Q: What does HISS give for a (0 1 0) slab of CoPS (cobalt phosphosulphide) [Pmn2_1, no. 31] (13.1-Å-thick slab) (remark: doubtful)?
A: The work function φ is 5.4 eV.

Q: What does HSE give for a ZrIrCoZn(1 1 0) slab [F-43m, no. 216] (10.8-Å-thick slab)?
A: The work function φ is 4.2 eV.

Q: What does rev-vdW-DF2 give for a Ti2Rh3(0 0 1) slab [I4/mmm, no. 139] (7.5-Å-thick slab) (remark: doubtful)?
A: The work function φ is 4.7 eV.

Task: estimate the HSE result for the (100) surface of YZnRhGe2 [I-4m2] (6.0 Å film).
Answer: work function φ 4.3 eV

Q: What does HSE give for a NbVC(0 1 0) slab [C2/m, no. 12] (4.5-Å-thick slab)?
A: The work function φ is 3.5 eV.

Q: What does r2SCAN+rVV10 give for the (110) surface of YSc2Cu [Cmcm] (8.5 Å film)?
A: The work function φ is 3.4 eV.

Task: estimate the GGA-PBEsol result for a LaAg2Al2(1 0 0) slab [I4/mmm, no. 139] (4.5-Å-thick slab).
Answer: work function φ 3.9 eV

Task: estimate the r²SCAN result for an Ag8In2Sn(1 0 0) slab [C2/m, no. 12] (14.3-Å-thick slab).
Answer: work function φ 4.2 eV